Calculated properties

1. Cu-Pt-Ni-Al compound CuPtNi2Al2 (Amm2), +1.6% uniaxial deformation along [001]: r2SCAN theoretical electronic band gap 0.00 eV
2. Cu-Al compound Cu4Al (P213): PBEsol average volume per atom 12.2 Å³ per atom
3. Ir-Pt-Cu-Al compound IrPt3Cu2Al3 (Pmm2): TM mean density of states in a window of roughly ±0.2 eV centred on EF 0.446 states/eV per atom
4. C8H26In2N4 (P-1): rVV10 average volume per atom 8.9 Å³ per atom
5. InBiSi2O7 (C2): r2SCAN electron effective mass m* 1.15 m0
6. HfZrSnSe6 (P3m1), at 1.5 GPa: PBEsol theoretical electronic band gap 0.00 eV
7. HgMgSeTe (R3m): PBEsol average volume per atom 30.8 Å³ per atom
8. La4CuO7 (C2/m), +0.8% uniaxial strain along [100]: r2SCAN cell length a 13.45 Å, lattice constant b 4.035 Å, c lattice constant 9.223 Å, mass density 6.673 g cm⁻³, average nearest-neighbor distance ⟨dNN⟩ 2.199 Å, shortest O–X distance (X in the first shell) 1.912 Å